{"compound": "NaS2", "space_group": "I-42d", "system": "(110) surface, 10.3 Å film", "method": "HSE06@PBE", "calculated smallest direct gap [eV]": 2.924}